fourth intermediate in the aqueous cleavage of the Si-O bond of SiF3-OSiH3 (a cluster model of SiO2) by F⁻, 4 further explicit waters, etchant at 1 mol/L, associative path; at this point: adduct by B3LYP-D4/C-PCM → Si–O(leaving group) distance 1.954 Å
a-InGaZnO (In:Ga:Zn = 2:3:1), O atom (neighbours Ga at 1.86 Å (which has 4 O), Ga at 1.93 Å (5 O), In at 2.24 Å (6 O); 2.55 Å from the defect) at interstitial H (charge -1; as H on metal; nearest metals Ga at 1.7 Å, Zn at 1.7 Å, Ga at 2.5 Å, In at 3.5 Å and In at 3.6 Å) by LAK ΔSCF on r2SCAN geometries (remark: not checked against measurements; a learned potential made the glass; usually not the lowest form at this charge; includes a lasting rearrangement of the glass; without the cell's charged background, about 0.2 eV higher per unit of positive charge) → E_B(O 1s) − ⟨E_B(O 1s, defect-free film)⟩ -0.22 eV
HfZrO4 [Pc, No. 7], W_Hf–V_Hf center, polar orthorhombic phase, Hf and Zr in alternate (001) planes, charge -3, spin 1/2, about C1 symmetry, nucleus: Zr with 7 O at 1.94 to 2.46 Å, 3.87 Å from the atom with the most spin by PBEsol on HSE06 geometries (remark: hardly checked against measurements for such a metal; the isotropic part lacks core polarization) → Zr-91 spin-dipolar hyperfine constant A_dip (A∥ = A_iso + 2A_dip) -0.73 MHz
interstitially incorporated Si in amorphous Ni50Zr50, relaxed from the largest voids, mean over sites by RPBE on r2SCAN geometries (remark: not checked against measurements; a learned potential made the glass) → insertion energy relative to bulk Si -1.19 eV, insertion energy at the transition state of the easiest hop, with respect to bulk Si -0.46 eV
2H-AlN, Ga_Al–V_Al center, charge -1, spin 1, about C1 symmetry, nucleus: Al with 4 N at 1.87 to 1.90 Å, 1.87 Å from the atom with the most spin by DD-PBE0 on HSE06 geometries (remark: the isotropic part lacks core polarization) → ²⁷Al isotropic hyperfine coupling constant -14.1 MHz, axial part b of the aluminum-27 hyperfine interaction (A∥ = A_iso + 2b) 0.55 MHz
NiSi2 [Fm-3m, No. 225], Mo_Si center by PBEsol on r2SCAN geometries (remark: not checked against measurements) → heat of solution of molybdenum (references: bulk Mo and bulk Si) 1.32 eV
Zn_Al defect near the interface between amorphous Al2O3 and the amorphous InGaZnO4 beneath it, 1.3 Å into the amorphous Al2O3 from interface 2, at a site bonded to 4 O by HSE06 (remark: one site in one model; the glass itself may hold the carrier; this method missed its lab check) → vertical charge transition level above the VBM of amorphous InGaZnO4 (charge 0 → -1) 2.29 eV, ionic relaxation energy in charge state -1 after a vertical transition from charge state 0 1.31 eV, vertical charge transition level above the VBM of amorphous InGaZnO4 (charge -1 → 0) 0.28 eV, ionic relaxation energy in charge state 0 after a vertical transition from charge state -1 0.70 eV, configuration-coordinate difference ΔQ between the 0 and -1 charge states 4.0 amu^½ Å
intermediate of the gas-phase ligand exchange TaH3Cp2 + AlH3 → TaH4Cp + AlH2Cp, singlet, with both the old and the new bonds by ωB97X-D3(BJ) → r(Ta–C) of the scissile bond 2.65 Å, Mayer bond order of the reaction's scissile Ta–C bond 0.27, r(Al–H) of the scissile bond 1.74 Å, Mayer bond order of the reaction's scissile Al–H bond 0.50, Ta-H bond distance (bond that forms during the reaction) 1.89 Å, Mayer bond order of the new Ta–H bond made by the reaction 0.46
HfO2 [Pca21], N on O's site next to Y on Hf's site, in its lowest form at each charge by r²SCAN (remark: not checked against measurements) → relaxation volume for q = +1, E_F at the VBM 11.8 Å3, relaxation volume in charge state +1 with the Fermi level at the conduction band minimum 13.6 Å3
alpha-Al2O3 [R-3c, No. 167], C_Al–La_Al center, charge +2, spin 1/2, about C1 symmetry, nucleus: Al with 6 O at 1.80 to 1.98 Å, 1.85 Å from the atom with the most spin by HSE06 (remark: the isotropic part lacks core polarization) → ²⁷Al principal hyperfine constant A_ii (smallest in magnitude) -25.6 MHz, aluminum-27 A-tensor principal value ranked second by magnitude -26.6 MHz, principal ²⁷Al hyperfine coupling of largest magnitude -27.9 MHz
polar orthorhombic (Pca21) Hf0.5Zr0.5O2 with Ba on 3.12% of the cation sites and compensating vacancies on 1.56% of the O sites, (001) film at -1% biaxial strain, one quasi-random Zr16Hf15BaO63 cell by r2SCAN+rVV10 → mean net Bader charge of Ba 1.52 e
amorphous Ga-Zn oxide (Ga:Zn = 1:1), Ga atom (with a share of the trapped electrons; neighbours O at 1.88, 1.91 and 1.92 Å; nearest metal Ga at 2.54 Å; 1.66 Å from the defect) at an O vacancy (charge 0; the missing O was bonded to 2 Ga and 1 Zn; nearest metals Ga at 1.5 Å, Ga at 1.7 Å, Zn at 2.5 Å, Ga at 3.5 Å and Ga at 3.8 Å) by r2SCAN ΔSCF (remark: not checked against measurements; a learned potential made the glass) → E_B(Ga 2p) − ⟨E_B(Ga 2p, defect-free film)⟩ 0.01 eV